At the r2SCAN+rVV10 level, Na4ZrS4 [P4_2/nmc] shows a mass density of 2.40 g/cm^3, an energy relative to competing phases of 98 meV/atom and a cohesive energy per atom of 4.01 eV/atom.

According to r2SCAN, Dy2CuGe4O12 [P-1] (remark: 4f moments left out; the magnetic order is undecided) has a maximum local moment m_max of 0.71 μB, a magnetization of 0.05 T and an energy of the lowest non-ferromagnetic order relative to the ferromagnetic state of 0.0 meV per magnetic atom.

At the r2SCAN level, the MoSi2-type Ti2Pd(103) surface [I4/mmm] shows a work function of 4.18 eV.

According to the study of adsorption in HSE06+D4 (starting from r2SCAN's structures), the NbV3O8(110) surface [Cm] has an energy of adsorption of OH from the D4-corrected HSE06 hybrid functional of -0.73 eV.